Compound	System	Theory	Remark	⟨d⟩ of the stretching bonds [Å]	Cartesian IFC between the bonded atoms in the bond direction [eV/Å²]
Si(111)–OH at 100% coverage of the Si atop sites	band of the O-H stretch of OH bonded to Si (3 modes per cell) at the reacting site after the step O-H* + SiMe3(NMe2) → O-SiMe3* + HNMe2, A_cell = 1.2 nm²	r2SCAN+rVV10	an idealized termination; the product may have lower forms	0.965	48.5